| compound | symmetry | case | method | result |
|---|---|---|---|---|
| AlSc6Sn | P4/mmm, No. 123 | Pb dopant on a Sn site (PbSn), 1 in 4 | HSE12s | N(E) within ~0.4 eV of EF 1.268 states/eV per atom |
| NbO8TiV2 | Pm, No. 6 | - | r2SCAN meta-GGA | unit cell dimension a 6.063 Å; b 3.881 Å; cell parameter along the c axis 8.649 Å |